Within RPBE//r2SCAN+rVV10, tris(dimethylamino)silane adsorbed on clean (0001) facet of Ru (simulation cell cross-section 1.01 nm²) (remark: not checked against measurements) is found to have an energy change on adsorption of the intact molecule (negative if bound) of 1.34 eV.

RuO4 adsorbed on a full inhibitor layer of butyltrihydroxysilane (bound by Si(nBu)(OH)3 + H* → SiC4H11O2* + H2O; 2.8 per nm²) on amorphous SiO2 with 4.1 OH per nm² (1.45 nm² cell) was studied in r2SCAN+rVV10 (remark: not checked against measurements; one patch of a glass that a learned potential made; the slab has a lower form), where its energy change on adsorption of the intact molecule (negative if bound) equals -0.47 eV.

Bis(ethylcyclopentadienyl)ruthenium adsorbed on a full inhibitor layer of acetylacetone (enol) (bound by Hacac → C5H7O2* + ½ H2; 3.3 per nm²), less one molecule per cell, on clean (110) facet of Mo (simulation cell cross-section 1.54 nm²) was studied in rev-vdW-DF2//r2SCAN+rVV10 (remark: not checked against measurements), where its energy change on adsorption of the intact molecule (negative if bound) equals -0.73 eV.

Within optB88-vdW//r2SCAN+rVV10, HfI4 adsorbed on a full inhibitor layer of butanal (bound by butanal → C4H7O* + ½ H2; 4.0 per nm²) on clean (110) facet of W (simulation cell cross-section 1.48 nm²) (remark: not checked against measurements) is found to have an energy change on adsorption of the intact molecule (negative if bound) of -0.52 eV.

Mo(CO)6 adsorbed on a full inhibitor layer of acetylacetone (enol) (bound by Hacac + OH* → C5H7O2* + H2O; 3.6 per nm²), less one molecule per cell, on amorphous Al2O3 with 7.2 OH/nm² (simulation cell cross-section 1.11 nm²) was studied in HSE06-D3(BJ)//r2SCAN+rVV10 (remark: not checked against measurements; one patch of a glass that a learned potential made; the slab has a lower form), where its energy change on adsorption of the intact molecule (negative if bound) equals -0.53 eV.

C6H6 adsorbed on amorphous Si3N4 surface with 4.3 NH2 nm⁻² and 4.3 NH nm⁻² (simulation cell cross-section 1.16 nm²) was studied in r2SCAN+rVV10 (remark: not checked against measurements; one patch of a glass that a learned potential made; the slab has a lower form), where its energy change on adsorption of the intact molecule (negative if bound) equals -0.53 eV.

Bis(cyclopentadienyl)dimethylhafnium adsorbed on a full inhibitor layer of bis(dimethylamino)dimethylsilane (bound by SiMe2(NMe2)2 + H* → SiC4H12N* + C2H7N; 1.7 per nm²) on amorphous HfO2 with 6.7 OH per nm² (1.19 nm² cell) was studied in optB88-vdW//r2SCAN+rVV10 (remark: not checked against measurements; one patch of a glass that a learned potential made), where its energy change on adsorption of the intact molecule (negative if bound) equals -0.82 eV.

Tricarbonyl(trimethylenemethane)ruthenium adsorbed on a full inhibitor layer of butylphosphonic acid (bound by BuPO3H2 + OH* → PC4H10O3* + H2O; 3.4 per nm²), less one molecule per cell, on amorphous TiO2 with 4.1 OH per nm² (1.46 nm² cell) was studied in r2SCAN+rVV10 (remark: not checked against measurements; a better pose may have been missed; one patch of a glass that a learned potential made; the reference layer relaxed to a lower form), where its energy change on adsorption of the intact molecule (negative if bound) equals -0.54 eV.

Within r2SCAN+rVV10, HfCl4 adsorbed on a full inhibitor layer of pyridine (bound by pyridine → C5H4N* + ½ H2; 4.5 per nm²), less one molecule per cell, on TiN (100), bare (simulation cell cross-section 1.78 nm²) (remark: not checked against measurements) is found to have an energy change on adsorption of the intact molecule (negative if bound) of -1.20 eV.

Tricarbonyl(trimethylenemethane)ruthenium adsorbed on a full inhibitor layer of hexafluoroacetylacetone (enol) (bound by Hhfac → C5HO2F6* + ½ H2; 2.7 per nm²) on clean (111) facet of Cu (simulation cell cross-section 1.48 nm²) was studied in r2SCAN+rVV10 (remark: not checked against measurements), where its energy change on adsorption of the intact molecule (negative if bound) equals -0.47 eV.